Compound & Space group & Case & Method & Remark & Result \\
\hline
TiN(100), initially unterminated, after 8.4 N/nm² were exchanged for 3 F each & - & removal of one surface atom as NF3(g), 0.71 nm² cell & r²SCAN+rVV10 & not checked against measurements; a rebuilt layer, which a real surface needn't reach; an upper bound & removal energy (at the easiest site found, with any ligands taken from the surface) 17.34 eV \\
amorphous Si₃N₄ with surface densities of 4.3 NH₂ and 4.3 NH per nm² & - & reaction N-[C2H6ClSi]* + MoCl5 → N-MoCl4* + [C2H6ClSi]Cl at a full inhibitor layer of dichlorodimethylsilane (bound by SiMe2Cl2 + H* → SiC2H6Cl* + HCl; 2.6 per nm²), 1.16 nm² cell, gas at 10 Pa & transition-state theory on HSE06-D3(BJ)//r²SCAN+rVV10 & not checked against measurements; from a constrained structure, not a true saddle; its edge-sharing tetrahedra may be unusually reactive; its electronic state is in doubt; one patch of a glass that a learned potential made; the slab has a lower form; with estimated vibrations & log10 of the rate constant of the reaction from the adsorbed state in s⁻¹ (400 °C) -14.9 \\
the gas-phase dissociative ionization e⁻ + P(vinyl)2 → P(vinyl)⁺ (rearranged) + C2H3 + 2 e⁻ & - & - & B2GP-PLYP-D3(BJ)//ωB97X-D3(BJ) & not checked against measurements & thermochemical threshold energy at 0 K 11.83 eV \\
amorphous ternary oxide containing indium and zinc in a mole ratio of 1 to 2 & - & O atom (bonded to 3 In and 1 Zn; 3.31 Å from the defect) at interstitial H (charge +1; as a hydroxyl; nearest metals Zn at 2.5 Å, Zn at 2.6 Å, In at 2.6 Å, In at 2.6 Å and Zn at 2.8 Å) & r2SCAN meta-GGA & such values missed their lab check; a learned potential made the glass & quadrupole coupling C_Q of ¹⁷O 2.06 MHz; field-gradient asymmetry η 0.67 \\
a-In–Ga–Zn–O with cation ratio In:Ga:Zn = 1:1:2 & - & random atom, defect-free & HSE06 ΔSCF on r²SCAN geometries & not checked against measurements; a learned potential made the glass & core-level Zn 2p binding-energy shift (relative to its element's mean in the defect-free film, mean over 12 sites) -0.09 eV; core-level Zn 2p binding-energy shift (relative to its element's mean in the defect-free film, lowest of 12 sites) -0.54 eV; core-level Zn 2p binding-energy shift (relative to its element's mean in the defect-free film, highest of 12 sites) 0.40 eV; scatter (1σ) of the core-level Zn 2p binding-energy shift (over 12 sites) 0.27 eV; core-level Zn 2p binding-energy shift (relative to its element's mean in the defect-free film, mean over the 8 sites where it's bonded to 4 O) -0.18 eV; core-level Zn 2p binding-energy shift (relative to its element's mean in the defect-free film, mean over the 4 sites where it's bonded to 5 O) 0.09 eV \\
interstitial H near the interface of pseudomorphic Al0.25Ga0.75N on GaN(0001) & - & 5.2 Å into the Al0.25Ga0.75N from interface 2, the N face, (000-1), of GaN against Al0.25Ga0.75N, bonded to 1 Ga + 1 N at charge +1, bonded to 3 Ga at charge -1 & HSE06 hybrid DFT & one site in one model; this method missed its lab check & isotropic H-1 hyperfine coupling of the atom with the most spin (charge state 0) 1182.5 MHz \\
amorphous SiO2 with 4.1 OH per nm² & - & band of the symmetric C-H stretch of CH3 bonded to Si (2 modes per cell) at the reacting site after the step O-H* + SiMe3(NMe2) → O-SiMe2(NMe2)* + CH4, 1.5 nm² cell & DFT (PBEsol) & one small patch, and a learned potential made the glass; the product may have lower forms & mean length of the stretching bonds 1.104 Å \\
interstitial H in amorphous In-Ga-Zn oxide (In:Ga:Zn = 1:2:1) & - & 171-atom sample no. 8 & HSE06 hybrid DFT & a learned potential made the glass; the activation energy is too high, to judge by measurements & long-range migration barrier from the deepest site (charge +1) 1.70 eV \\
an isolated pair of neutral He and Zr atoms & - & lowest electronic state found, spin-unrestricted & scalar-relativistic LDA & unlike r2SCAN's & net number of unpaired spins (0.1 Å apart) 4; net number of unpaired spins (0.2 Å apart) 4; net number of unpaired spins (0.25 Å apart) 4; net number of unpaired spins (0.6 Å apart) 2; net number of unpaired spins (1.1 Å apart) 2; net number of unpaired spins (1.2 Å apart) 2 \\
Sc + Tl system (two neutral atoms in free space) & - & lowest electronic state found, relative to the separate atoms & scalar-relativistic CCSD(T) & not checked against measurements; lacks spin-orbit coupling, which matters here & interaction energy (1.8 Å apart) 9.096 eV; interaction energy (2.2 Å apart) 1.429 eV; interaction energy (2.4 Å apart) 0.123 eV; interaction energy (2.6 Å apart) -0.460 eV \\
wurtzite AlN & P63mc & C on N's site, charge -1, no free-carrier scattering, 1e20 defects/cm³, averaged over directions & HSE06 (partly with r²SCAN force constants) + T-matrix and Boltzmann transport & the same calculation in r2SCAN missed its lab check on dopants that give free carriers; the defect's scattering is probably a little low; the change in the bonds probably reaches beyond the atoms calculated & reduction of the lattice thermal conductivity at 300 K 12 %; added thermal resistivity at 300 K 0.40 m K/kW \\
Si–Si bond-breaking reaction of NH₄⁺/F⁻ with Si(SiH₃)F₂-SiH₃, a cluster model for silicon, in water & - & 3 further explicit waters, etchant at 1 mol/L, its parts already together, associative path & ωB97M-V/SMD//B3LYP-D4 & this method missed its lab check & electronic energy of the reactant complex relative to the separated reactants -39.5 kJ/mol; electronic energy of the first intermediate relative to the separated reactants (adduct) -76.4 kJ/mol; electronic energy of the second transition state relative to the separated reactants (Si-O forms and Si-Si breaks) -11.0 kJ/mol; electronic energy of the second intermediate relative to the separated reactants (with the bond broken and a new group on the center) -14.1 kJ/mol; electronic energy of the third transition state relative to the separated reactants (2 H transfers) -8.0 kJ/mol; electronic energy of the product complex relative to the separated reactants -187.4 kJ/mol \\
gaseous WO(OEt)4 & - & - & PBE0-D3(BJ) & - & shortest W-O distance (centre to ligand) 1.693 Å; longest W-O distance (centre to ligand) 1.907 Å; intrinsic atomic orbital charge on the central W 1.99 e; Bader charge on the central W 3.08 e \\
c-silicon & - & substitutional Pt, net spin 0 μB at charge +2 and 1 μB at charge +1 & HSE06 hybrid DFT & from an extrapolated curve; such barriers missed their lab check, and real ones can be far lower & classical capture barrier from the configuration-coordinate curves (electron capture at charge +2) 1.81 eV \\
Al2Lu & Fd-3m & off-center C on Al's site & DFT (PBEsol) & not checked against measurements & formation energy relative to that of C's most stable site (extreme Al-rich limit, where a native defect costs no energy) 1.72 eV; formation energy relative to that of C's most stable site (extreme Lu-rich limit, where a native defect costs no energy) 0.70 eV; formation energy relative to that of C's most stable site (chemical potentials midway between their two extremes) 1.21 eV \\
freestanding ZrO₂ membrane with (011) faces and 8 cation layers, derived from the polar oIII polymorph (Pca2_1) & - & polar axis c, with 1 HCl taken up on each face per 38 Å² cell & r²SCAN+rVV10 & not checked against measurements; it may have no barrier to the lower form; sensitive to the arrangement of H; only metastable; the k-mesh can miss a band edge & ionisation energy (polarization's positive face) 6.36 eV; ionisation energy (polarization's negative face) 8.18 eV; electron affinity (polarization's positive face) 3.52 eV; electron affinity (polarization's negative face) 5.35 eV; calculated band gap (counting any surface states) 2.83 eV \\